Compound & Space group & Method & Remark & Alloy formation enthalpy from the P3m1 parent compounds NiCo$_2$Pd and NiCo$_2$Pt [meV atom⁻¹] \\
\hline
monoclinic Co4 Ni2 Pd1 Pt1 & Pm, #6 & HSE12s & doubtful: it includes the strain energy of another functional's geometry & -59.7 \\